When Fr1 O4 Pu1 (P4/mmm) is calculated with r2SCAN, the size of the spin moment per plutonium atom with spin-orbit interaction included is 1.00 Bohr magnetons. We ran r2SCAN on CeNpN2Te (I4mm) and found that its size of the spin moment per neptunium atom with spin-orbit interaction included is 2.27 Bohr magnetons. We ran r²SCAN+U on TBCCO-2201 (I4/mmm) and found that its size of the spin moment per copper atom with spin-orbit interaction included is 0.56 Bohr magnetons. When Ca2 Fe1 Ge3 Ir4 (P4̄m2) is calculated with r2SCAN, the size of the spin moment per iron atom with spin-orbit interaction included is 3.10 Bohr magnetons. We ran r²SCAN+rVV10 on Br6 H1 U1 (P1̄) and found that its size of the spin moment per uranium atom with spin-orbit interaction included is 1.09 Bohr magnetons. We ran r2SCAN on Al4 Cr2 Hf1 (I4/mmm) and found that its size of the spin moment per chromium atom with spin-orbit interaction included is 2.75 Bohr magnetons. We ran r²SCAN+rVV10 on O1 Pu1 S2 Sb1 (P2₁/m) and found that its size of the spin moment per plutonium atom with spin-orbit interaction included is 4.00 Bohr magnetons and its net μ_spin (SOC) is 4.62 μB per formula unit. When Au2 Ba8 Pt1 Zn1 (P2/m) is calculated with r2SCAN, the size of the spin moment per zinc atom with spin-orbit interaction included is 0.16 Bohr magnetons and the net μ_spin (SOC) is 0.32 μB per formula unit. We ran r²SCAN+rVV10 on Ac6MnSi2S14 (P3) and found that its size of the spin moment per manganese atom with spin-orbit interaction included is 4.38 Bohr magnetons and its net μ_spin (SOC) is 5.00 μB per formula unit. When LiUHfS4 (Imma) is calculated with r2SCAN, the size of the spin moment per uranium atom with spin-orbit interaction included is 2.19 Bohr magnetons. When Ca1 O6 Pb2 Ru1 (R3̄) is calculated with r2SCAN, the size of the spin moment per ruthenium atom with spin-orbit interaction included is 1.19 Bohr magnetons and the net μ_spin (SOC) is 1.99 μB per formula unit. We ran r2SCAN on Cr3 Ir12 Mn1 (P4/mmm) and found that its size of the spin moment per chromium atom with spin-orbit interaction included is 2.23 Bohr magnetons, its size of the spin moment per manganese atom with spin-orbit interaction included is 3.43 Bohr magnetons, its size of the spin moment per iridium atom with spin-orbit interaction included is 0.29 Bohr magnetons and its net μ_spin (SOC) is 6.53 μB per formula unit.